First-principles data

| Crystal | Space group | Method | Free-carrier plasma frequency [eV] | rms band velocity at the Fermi level [×10⁵ m/s] | ρ·λ [×10⁻¹⁶ Ω m²] | Lowest Drude plasma frequency [eV] | Maximum Drude plasma frequency [eV] | ρ0λ along the best axis [×10⁻¹⁶ Ω m²] |
|---|---|---|---|---|---|---|---|---|
| tetragonal In₆Au₂Sr | P4/mmm, no. 123 | r²SCAN | 6.27 | 9.26 | 12.9 | 4.03 | 7.13 | 10.3 |